Computed values

crystal & symmetry & theory & EC − EF at the n-type doping limit [eV] & p-type doping limit above the VBM [eV] & minimum of the electron and hole doping limits [eV] \\
\hline
ReTe2 & P-1 & the study of doping limits (r²SCAN+rVV10, against HSE06's band edges) & -0.45 & -1.01 & -1.01 \\